Crystal  Space group  Method  Remark  Result  measured
elpasolite Cs2NaBiBr6  -  DFT-HSE06  -  calculated E_g^dir 4.10 eV  -
Sr4SeS3  Pm-3m  DFT-HSE06  -  calculated E_g^dir 3.36 eV; calculated energy gap including spin-orbit interaction 3.28 eV; ρ 3.84 g/cc; E_hull (compound itself excluded from the hull) 11 meV/atom  -
chromatite (calcium chromate)  -  DFT-HSE06  -  calculated E_g^dir 3.84 eV; ρ 3.15 g/cc; E_hull (compound itself excluded from the hull) -94 meV/atom  density 3.14 g/cm³ (chromatite)
K3Cd2SbO6  C2/m  DFT-HSE06  -  calculated E_g^dir 3.49 eV; calculated energy gap including spin-orbit interaction 3.32 eV  -
Cd3ZnTe4  I-42m  DFT-HSE06  -  calculated E_g^dir 1.71 eV  -
SrDy2O4  Pnma  r2SCAN0  4f levels left out  calculated E_g^dir 6.35 eV  -
Ce2OS2  P2_1/c  DFT-HSE06  -  calculated E_g^dir 2.76 eV; calculated energy gap including spin-orbit interaction 2.69 eV  -
Er4O4S3  Amm2  DFT-HSE06  4f levels left out  calculated E_g^dir 3.02 eV; calculated energy gap including spin-orbit interaction 3.01 eV  -
SrSi2O5  Cmce  DFT-HSE06  -  calculated E_g^dir 6.23 eV  -
InSiP  Imm2  r2SCAN+rVV10  -  calculated E_g^dir 1.52 eV  -
KLa2NbO6  C2/m  DFT-HSE06  -  calculated E_g^dir 5.32 eV; calculated energy gap including spin-orbit interaction 5.30 eV; ρ 5.33 g/cc; E_hull (compound itself excluded from the hull) -27 meV/atom  -
lanthanum disilicate (La2Si2O7)  C2/m  DFT-HSE06  -  calculated E_g^dir 6.30 eV  -
Ca2CoIrO6  P21/c  DFT-HSE06  -  calculated E_g^dir 0.97 eV  -
holmium oxysulfide (Ho2O2S)  P-3m1  DFT-HSE06  4f levels left out  calculated E_g^dir 4.33 eV; calculated energy gap including spin-orbit interaction 4.05 eV  -
Rb2LiNbSe4  Fddd  DFT-HSE06  -  calculated E_g^dir 2.63 eV  -
LuZnGaO4  P2/m  r2SCANh  -  calculated E_g^dir 3.81 eV; calculated energy gap including spin-orbit interaction 3.56 eV; ρ 7.48 g/cc; E_hull (compound itself excluded from the hull) 33 meV/atom  -
ordered Mg0.25Cd0.75Te  Amm2  DFT-HSE06  -  calculated E_g^dir 1.91 eV; calculated energy gap including spin-orbit interaction 1.63 eV  -
Rb2HfO3  Cmcm  DFT-HSE06  -  calculated E_g^dir 5.08 eV  -
NaGe2N3  Cmc2_1  DFT-HSE06  -  calculated E_g^dir 4.13 eV  -
stillwellite-(Ce) (CeSiBO5)  -  DFT-HSE06  -  calculated E_g^dir 4.69 eV; calculated energy gap including spin-orbit interaction 4.67 eV; ρ 4.75 g/cc; E_hull (compound itself excluded from the hull) -16 meV/atom  density 4.61 g/cm³ (stillwellite)
hafnium dichloride (HfCl2)  R3m  HSE06+D3  -  calculated E_g^dir 2.35 eV; ρ 6.93 g/cc; E_hull (compound itself excluded from the hull) 3 meV/atom  -
MnSc2O4  Fd-3m  DFT-HSE06  -  calculated E_g^dir 4.39 eV  -
NaTlS2  R-3m  r2SCANh  -  calculated E_g^dir 1.79 eV; calculated energy gap including spin-orbit interaction 1.61 eV; ρ 5.48 g/cc; E_hull (compound itself excluded from the hull) 18 meV/atom  -
Sr4GeP4  P-43n  DFT-HSE06  -  calculated E_g^dir 1.75 eV; calculated energy gap including spin-orbit interaction 1.72 eV  -